PBE run on Y2Ru5B4 [Fmmm], (010) surface finished: PBE barrier to dissociative adsorption of gas-phase N2 = 0.00 eV, PBE dissociation barrier of adsorbed N2 = 1.01 eV, PBE energy of the N2 dissociation TS relative to the gas-phase molecule and clean surface = -0.58 eV, DFT-PBE adsorption energy E_ads of intact N2 = -1.59 eV, E_ads(dissociated N2, adjacent fragments, PBE) = -2.06 eV
r2SCAN run on Au1 Tl1 Y1 (111) surface [F-43m, cubic] finished: E_surf = 0.94 J/m²
vdW-DF3-opt2 run on Ba1 Ca1 N1 [P-3m1, trigonal] finished: theoretical density = 3.79 g/cm3, energy above the convex hull of competing phases = 49 meV atom⁻¹, D(EF) = 0.43 per eV per atom
VASP (PBEsol), unrelaxed run on Al3Sc alloyed with 3% Re occupying Sc sites finished: antiphase boundary energy on the slip plane = 569 mJ/m², anti-phase boundary (APB) energy on the cross-slip plane = 406 mJ/m², solute-induced Δa/a₀ = -0.770 %
r2SCAN run on NaAlF4 (sodium tetrafluoroaluminate) [C2, monoclinic] finished: magnetic moment = 0.00 μB per atom
r²SCAN+rVV10 run on B1 Bi1 O3 Ra3 [P63/mmc, hexagonal] finished: mean atomic volume = 26.9 Å^3/atom
r²SCAN+rVV10 run on Ge1 La1 O6 Sb1 [P312, trigonal] finished: magnetic moment = 0.00 μB per atom
HSE06+D3 run on kesterite-type copper zinc germanium sulfide finished: mean atomic volume = 18.1 Å^3/atom
Our DFT code (PBEsol) run on GaAs: GaAs with 1 As, 1 Zn and 1 H added, and 2 Ga removed, in charge state −2, structure e239ca finished: relative energy (starting structure = 0) = -0.65 eV
VASP (PBE, half hole) run on surface of H3CO–Si–Si–NH2 dimers strained by +1.8% finished: Si 2p binding energy shift of the left atom = 0.74 eV, Si 2p chemical shift for the right-hand atom = 0.54 eV
r²SCAN+rVV10 run on moncheite (platinum ditelluride) finished: energy of exfoliation = 26.3 meV Å⁻²
HSE (33% exact exchange) defect energies in mass action run on GaAs with a GaP content of 10% and beryllium doping of 10^15.4 cm⁻³, for a growth temperature of 800 °C and an anion share of 0.55 finished: log10 of the hole concentration in cm⁻³ = 15.40, dopant chemical potential relative to saturation = -1.64 eV
r2SCAN run on Co2 Ge2 Yb1 (001) surface [I4/mmm, tetragonal], another termination, nonmagnetic calculation finished: vacuum work function = 2.30 eV
VASP (PBEsol with hybrid band edges) run on GaP:Be ([Be] = 10^17 cm⁻³, growth temperature 900 °C, anion share 0) finished: log10 of the hole concentration in cm⁻³ = 16.98, acceptor level EA = 0.0392 eV, log10 of the compensating charge density in cm⁻³ = 12.58, dopant chemical potential relative to saturation = -0.919 eV
PBE run on LaRhS [P213] finished: theoretical density = 7.22 g/cm3, energy above the convex hull of competing phases = 188 meV atom⁻¹, energy of cohesion = 5.60 eV per atom
HSE06 run on Cl2 N2 O4 Pd1 Rb2 [Cmce, orthorhombic] finished: magnetic moment = 0.00 μB per atom